{"formula": "gallia", "sg": "Cmcm, #63", "case": "in the Al2O3 lattice", "xc": "r2SCAN meta-GGA", "electron band mass [m_e]": 0.27, "measured": "unstrained Ga2O3 (β, C2/m): electron mass = 0.28 m_e"}
{"formula": "KLaIn2Cl6", "sg": "R3, #146", "xc": "HSE06 hybrid DFT", "electron band mass [m_e]": 0.98}
{"formula": "C6H4Br2O2Se", "sg": "Pc, #7", "case": "under 2 GPa", "xc": "MS-B86bl", "remark": "doubtful", "electron band mass [m_e]": 1.09}
{"formula": "calcium metavanadate", "sg": "C2/m, #12", "case": "under uniaxial strain of -1% in the [010] direction", "xc": "r2SCAN meta-GGA", "remark": "doubtful", "electron band mass [m_e]": 5.91}
{"formula": "germyl chloride", "sg": "Cmc2_1, #36", "case": "(001) biaxial strain, ε = -2%", "xc": "rVV10", "electron band mass [m_e]": 0.49}
{"formula": "Cs2SnCl2At2", "sg": "I4/mmm", "xc": "r2SCAN meta-GGA", "electron band mass [m_e]": 0.29}
{"formula": "carbon dioxide", "sg": "Pa-3, #205", "xc": "r²SCAN+D3(BJ)", "electron band mass [m_e]": 0.71}
{"formula": "Li2CuCl3", "sg": "I4/mmm, #139", "xc": "SCAN", "electron band mass [m_e]": 0.42}
{"formula": "beta-Ge3N4", "sg": "P63/m", "case": "+1.2% shear strain between [1-100] and [11-20]", "xc": "MS0", "electron band mass [m_e]": 0.24}
{"formula": "lead hafnium oxide", "sg": "Ima2, #46", "case": "+3% [001]/[010] shear strain", "xc": "r2SCAN meta-GGA", "electron band mass [m_e]": 0.42}
{"formula": "NaCuIn2Se2Te2", "sg": "C2", "xc": "DFT-LDA", "electron band mass [m_e]": 0.06}
{"formula": "C6H8N10O10", "sg": "P-1, #2", "case": "+1% biaxial strain parallel to (001), zero out-of-plane strain", "xc": "rVV10", "electron band mass [m_e]": 4.16}
{"formula": "C22H2F10O2Se3", "sg": "P-1, #2", "xc": "optB86b-vdW", "remark": "doubtful", "electron band mass [m_e]": 7.78}
{"formula": "NaAgTlPO4", "sg": "I-4, #82", "xc": "r²SCAN+D3(BJ)", "electron band mass [m_e]": 0.63}
{"formula": "KRuAlH6", "sg": "P312, #149", "xc": "r2SCAN meta-GGA", "electron band mass [m_e]": 0.88}
{"formula": "AuIF6", "sg": "Immm, #71", "xc": "vdW-DF3-opt2", "remark": "doubtful", "electron band mass [m_e]": 0.55}